DD-PBE0 on HSE06 geometries predicts that Ca at the Al position in alpha-aluminum oxide (charge +1, spin 1, about C1 symmetry, nucleus: Al with 6 O at 1.80 to 2.12 Å, 2.12 Å from the atom with the most spin) (remark: the isotropic part lacks core polarization) has an isotropic ²⁷Al hyperfine coupling a of -14.1 MHz and an axial ²⁷Al hyperfine coupling b (A∥ = a + 2b) of 0.36 MHz. DFT-HSE06 gives the B-Ge pair (B$_\text{Al}$–Ge$_\text{Al}$) in aluminum nitride (AlN) (charge 0, spin 1/2, about C1 symmetry, nucleus: Al with 4 N at 1.85 to 1.90 Å, 3.24 Å from the atom with the most spin) (remark: this charge is never the stable one; the isotropic part lacks core polarization) an isotropic ²⁷Al hyperfine coupling a of 38.0 MHz and an axial ²⁷Al hyperfine coupling b (A∥ = a + 2b) of 2.78 MHz.